DFT results

With r²SCAN on HSE06 geometries, we obtain for the (Zr<sub>Ga</sub> + Be<sub>Ga</sub>) complex in monoclinic Ga<sub>2</sub>O<sub>3</sub> (charge state +1, total spin 1/2, Ga sites with CN = 4 (avg. Ga–O 1.84 Å) and CN = 6 (avg. 2.00 Å), point group ≈ C1) a sum of Be atomic spin populations of -0.01 electrons, a sum of Ga atomic spin populations of -0.02 electrons, a sum of O atomic spin populations of 1.03 electrons and a sum of Zr atomic spin populations of 0.00 electrons.